DFT (r2SCAN) run on Hf5CuSn3 (space group P63/mcm) finished: density = 11.92 g/cm³, energy above competing phases = -15 meV/atom, cohesive energy = 5.50 eV/atom, states at Fermi level = 0.75 per eV per atom
DFT (r2SCAN) run on trigonal Ru2IrZnSi2 (space group P-3m1) finished: shear modulus = 117 GPa, Young's modulus = 307 GPa